Computed values

We ran LAK on r2SCAN geometries on a Ga atom (bonded to 4 O; 2.72 Å from the defect) at interstitial H (charge -1; as a hydroxyl; nearest metals Ga at 2.4 Å, In at 2.6 Å, Ga at 2.7 Å, Ga at 2.9 Å and Zn at 3.1 Å) in a-InGaZnO₄ (cooling rate 3 K/ps) (remark: such values missed their lab check; a learned potential made the glass; metals trap two of the electrons, and in HSE06 such forms are almost never as stable as charge +1) and found that its ⁷¹Ga C_Q is -29.8 MHz.
When the surface dissociation step N₂H₄(ad) → 2 NH₂(ad) on ruthenium(101̄1) is calculated with RPBE//rev-vdW-DF2 (remark: not checked against measurements), the reaction energy relative to isolated adsorbed species, without coadsorbate interactions is -2.00 eV.
We ran transition-state theory on r2SCAN+rVV10 on a single Cu adatom on the W_0.75Ga_0.25 top layer of W(110) (remark: not checked against measurements; the added element's arrangement is assumed) and found that its surface-diffusion hop rate per path, lowest-barrier direction, 25 °C is 2000 s⁻¹, its surface-diffusion hop rate per path, lowest-barrier direction, 100 °C is 120000 s⁻¹, its surface-diffusion hop rate per path, lowest-barrier direction, 250 °C is 1.3e+07 s⁻¹ and its surface-diffusion hop rate per path, lowest-barrier direction, 400 °C is 1.8e+08 s⁻¹.
When the gas-phase abstraction reaction of MoCl₅ with SiCl₃ to give MoCl₄ and SiCl₄ is calculated with ωB97X-D3(BJ), the internuclear separation of the reacting Mo–Cl bond in the first reactant is 2.28 angstrom, the Mayer bond order of the first reactant's reacting molybdenum–chlorine bond is 1.13 and the Mo Hirshfeld charge (first reactant) is 0.65 e.
When an isolated pair of neutral Na and Fe atoms (lowest electronic state found, positive if the Fe end is positive) is calculated with scalar-relativistic r2SCAN, the μ(R = 1.6 Å) is -3.04 D, the μ(R = 1.8 Å) is -3.10 D, the μ(R = 2 Å) is -3.29 D, the μ(R = 2.2 Å) is -3.55 D and the μ(R = 2.4 Å) is -3.86 D.
We ran DFT-LDA on wurtzite-type AlN with antimony substituted on 25% of the cation sites (unstressed single-domain crystal, disorder represented by a single Al₃₆Sb₁₂N₄₈ quasirandom cell) (remark: not checked against measurements) and found that its piezoelectric tensor component e33 is 0.23 C/m2, its piezoelectric tensor component e31 is 0.21 C/m2, its piezoelectric tensor component e15 is -0.23 C/m2 and its substrate-clamped piezoelectric coefficient (e31,f) is 0.13 C/m2.
When the reaction O-H* + MoO2Cl2 → O-MoO2Cl* + HCl at a full inhibitor layer of ethanol (bound by EtOH + OH* → C2H5O* + H2O; 4.1 per nm²), less one molecule per cell, on amorphous TiO₂ with 4.1 OH/nm² (1.46 nm² slab cell, gas phase at 10 Pa) is calculated with transition-state theory on rev-vdW-DF2//r2SCAN+rVV10 (remark: not checked against measurements; from a constrained structure, not a true saddle; one patch of a glass that a learned potential made; the products lie above the transition state; with estimated vibrations), the log10 of the first-order rate constant for reaction of the adsorbed species, in s⁻¹, at 400 °C is 4.8.
When the band of the symmetric C-H stretch of CH3 bonded to C (2 modes per cell) at the reacting site after the step O-H* + Hf(MeCp)2Me(OMe) → O-Hf(MeCp)2(OMe)* + CH4 on α-cristobalite SiO2(101) with 4.9 single silanols per nm² (1.6 nm² cell) is calculated with GGA-PBEsol (remark: such values missed their lab check in r2SCAN+rVV10; the product may have lower forms), the intensity-weighted mean harmonic frequency is 2953 cm^-1.